Calculated properties

With r2SCAN, we obtain for a substitutional selenium impurity in germanium (Ge) (neutral) (remark: rough, as its electronic state depends on the k-points; sensitive to a small gap between the defect's levels) a Se self-force constant along the softest principal axis of 5.1 eV/Å², an intermediate principal value of the onsite force-constant tensor Φii of the selenium atom of 5.1 eV/Å² and a Se self-force constant along the stiffest principal axis of 6.1 eV/Å².
Calculations on Se on Si's site in diamond cubic Si in Fd-3m (charge +2) with PBEsol (remark: from a small supercell, whose images affect the defect strongly) yield an onsite force constant Φii of the selenium atom along any direction of 7.6 eV/Å².
Calculations on a selenium substitutional on oxygen in beta-gallium oxide (threefold (two octahedral Ga neighbors) O site, neutral) with r2SCAN yield a Se self-force constant along the softest principal axis of 11.7 eV/Å², an intermediate principal value of the onsite force-constant tensor Φii of the selenium atom of 14.0 eV/Å² and a Se self-force constant along the stiffest principal axis of 23.6 eV/Å².
With r2SCAN, we obtain for a selenium substitutional on phosphorus in indium phosphide (InP) (charge +1) an onsite force constant Φii of the selenium atom along any direction of 6.8 eV/Å².
With PBEsol, we obtain for Se on C's site in 4H-SiC in P63mc (4H polytype, hexagonal (h) C site, neutral) (remark: from a small supercell, whose images affect the defect strongly) a Se self-force constant along the softest principal axis of 15.4 eV/Å², an intermediate principal value of the onsite force-constant tensor Φii of the selenium atom of 20.2 eV/Å² and a Se self-force constant along the stiffest principal axis of 20.2 eV/Å².
Calculations on a selenium substitutional on arsenic in aluminum arsenide (AlAs) (charge +1) with PBEsol yield an onsite force constant Φii of the selenium atom along any direction of 7.1 eV/Å².